First-principles data

## Rb3(B12H12)I in R-3m
DFT-r2SCAN results
strongest infrared line: 2537 cm-1
strongest infrared line's intensity: 2229 km/mol
total infrared intensity: 4979 km/mol
highest polar longitudinal frequency: 2587 cm-1

## ScFeC2 in P4/nmm
DFT-r2SCAN results
rms displacement along one axis at 0 K (Sc): 0.041 Å
rms displacement along one axis at 0 K (Fe): 0.038 Å
rms displacement along one axis at 0 K (C): 0.057 Å

## trigonal Ag₂C₂O₆Sr in P3̄
DFT-HSE06 results
electronic permittivity: 2.88
refractive index: 1.70
birefringence: 0.143
reflectance below the gap: 0.067
electronic polarisability: 14.0 Å³ per formula unit

## tetragonal Cu₄Se₄Ti in I4̄2m, at 300 K
DFT-r2SCAN results
median free path (heat carriers): 110 nm
median speed (heat carriers): 2.2 km/s
median lifetime (heat carriers): 44 ps

## monoclinic BeF₆LuRb in P2₁/m
DFT-r2SCAN results
highest phonon frequency: 921 cm-1
highest longitudinal phonon frequency at gamma: 921 cm-1
mean phonon frequency: 306 cm-1
Debye temperature of the mean phonon frequency: 588 K
widest phonon gap: 142 cm-1
zero point energy: 57.0 meV/atom

## triclinic Cu₆La₄MnS₁₀ in P1̄
DFT-r2SCAN results
mean on site force constant (La): 113 N/m
mean on site force constant (Cu): 59 N/m
mean on site force constant (Mn): 47 N/m
mean on site force constant (S): 110 N/m

## orthorhombic RbOH·H₂O in Cmc2₁, electrons as charge carriers
HSE06 + spin-orbit coupling results
Seebeck coefficient at 600 K (doping 1e+18 per cm³): -480 μV/K
Seebeck coefficient at 600 K (doping 1e+19 per cm³): -285 μV/K
Seebeck coefficient at 600 K (doping 1e+20 per cm³): -114 μV/K

## triclinic O₁₁Sn₄Sr₄ in P1
DFT-r2SCAN results
volume: 14.2 Å³/atom

## CrBe2 in P63/mmc, at 600 K
DFT-r2SCAN results
cubic forces at classical thermal displacements percent of harmonic: 16
four phonon percent of heat carrying phonons scattering: 4
tunnelling percent of conductivity: 2

## Gd2HfO5 in Pnma
DFT-r2SCAN results
rms displacement along one axis at 298 K (Gd): 0.066 Å
rms displacement along one axis at 298 K (Hf): 0.058 Å
rms displacement along one axis at 298 K (O): 0.082 Å

## tetragonal Ge₂MnO₇Sr₂ in P4̄2₁m
r²SCAN+U results
mean linear thermal expansion at 300 K: 12.6 ppm/K
mean linear thermal expansion from 300 to 1000 K: 13.8 ppm/K
fully quasi harmonic thermal expansion at 300 K: 14.1 ppm/K
mean Gruneisen parameter at 300 K: 1.41
thermal pressure at 300 K: 3.0 MPa/K
zero point swelling: 0.68 % of volume

## tetragonal AgAlGeTe₄ in I4̄
r²SCAN+rVV10 results
nearest neighbours (Ge–Te): 2.61 Å
nearest neighbours (Al–Te): 2.64 Å
nearest neighbours (Ag–Te): 2.78 Å

## triclinic GaInSSe₃Zn in P1
r²SCAN+rVV10 results
mean on site force constant (Zn): 101 N/m
mean on site force constant (In): 151 N/m
mean on site force constant (Ga): 166 N/m
mean on site force constant (Se): 133 N/m
mean on site force constant (S): 139 N/m

## enargite-type copper selenophosphate
DFT-r2SCAN results
static permittivity: 13.8

## MnP-type palladium monogermanide
DFT-r2SCAN results
plasma energy (a): 5.5 eV
plasma energy (b): 5.4 eV
plasma energy (c): 4.6 eV

## GeO in Pmn21, at 300 K
r²SCAN+rVV10 results
median speed (heat carriers along the worst direction): 1.3 km/s
median lifetime (heat carriers along the worst direction): 30 ps

## monoclinic CdCu₂Se₃SnTe in Cm
r²SCAN+rVV10 results
mean phonon frequency: 130 cm-1
Debye temperature of the mean phonon frequency: 248 K
widest phonon gap: 8 cm-1
zero point energy: 24.1 meV/atom
isochoric specific heat at 298 K: 0.265 J/(g K)

## tetragonal tin tetrafluoride (SnF₄) in I4/mmm, hole carriers
r²SCAN + spin-orbit coupling results
Seebeck coefficient at 600 K (doping 1e+18 per cm³): 880 μV/K
Seebeck coefficient at 600 K (doping 1e+19 per cm³): 682 μV/K
Seebeck coefficient at 600 K (doping 1e+20 per cm³): 484 μV/K
Seebeck coefficient at 600 K (doping 1e+21 per cm³): 290 μV/K

## trigonal AsCoO₆V in P3̄1c
DFT-HSE06 results
electronic permittivity: 5.69
refractive index: 2.39
birefringence: 0.390
reflectance below the gap: 0.168
electronic polarisability: 13.1 Å³ per formula unit

## monoclinic N₃PZr in C2/c, hole carriers
r²SCAN + spin-orbit coupling results
Seebeck coefficient at 300 K (doping 1e+18 per cm³): 562 μV/K
Seebeck coefficient at 300 K (doping 1e+19 per cm³): 365 μV/K
Seebeck coefficient at 300 K (doping 1e+20 per cm³): 180 μV/K
Seebeck coefficient at 300 K (doping 1e+21 per cm³): 58 μV/K

## rhombohedral CdGaSbTe in R3m, at 300 K
r²SCAN+rVV10 results
lattice thermal conductivity (a): 7.4 W/(m K)
lattice thermal conductivity (b): 7.4 W/(m K)
lattice thermal conductivity (c): 5.9 W/(m K)

## normal spinel magnesium orthostannate in Fd3̄m, hole carriers
r²SCAN + spin-orbit coupling results
Seebeck coefficient at 900 K (doping 1e+18 per cm³): 869 μV/K
Seebeck coefficient at 900 K (doping 1e+19 per cm³): 671 μV/K
Seebeck coefficient at 900 K (doping 1e+20 per cm³): 473 μV/K
Seebeck coefficient at 900 K (doping 1e+21 per cm³): 276 μV/K

## tetragonal InPd₂SbZr₂ in I4̄2d
r²SCAN + spin-orbit coupling results
remark: The undoped crystal's own electrons and holes change the coefficient by 10 μV/K or more up to 10¹⁹ per cm³ at 600 K and up to 10²⁰ at 900 K, and the second set's often at heavier doping and lower temperature too. Those values, of which some even have their sign reversed, hang on the gap, and on giving electrons and holes the same relaxation time. HSE06 gives these bands a gap of 0.63 eV
undoped carriers of each sign (300 K): 1.9e+15 per cm³
undoped carriers of each sign (600 K): 1.2e+18 per cm³
undoped carriers of each sign (900 K): 1.3e+19 per cm³

## In2CrZr2Se6 in C2/m
r²SCAN+rVV10 results
remark: has imaginary modes; may be too low, without LO-TO splitting
highest phonon frequency: 257 cm-1